With SevenNet-l3i5 (machine-learned potential), we obtain for the point defect Ir(Pt) in cubic EuPt₂ [Fd3̄m] (substitution level 1/16) a ΔE_sub of 0.84 eV.
With HSE06, we obtain for the point defect Sc(Al) (4-fold site) in monoclinic Mg₂InAl₃O₈ [C2/m] (substitution level 1/6) (remark: doubtful: it includes the strain energy of another functional's geometry) a ΔE_sub of -1.01 eV.